Calculated properties

r2SCAN+rVV10 gives MoO2Cl2 adsorbed on chlorinated monoclinic HfO2(-111), with 2.3 terminal Cl and 6.9 bridging Cl per nm² (coverage 0.76 per nm², intact) a shortest non-bonded adsorbate Mo to surface Cl distance of 3.36 Å, a largest Δr(Mo–O) upon adsorption of 0.009 Å and a largest Δr(Mo–Cl) upon adsorption of 0.005 Å.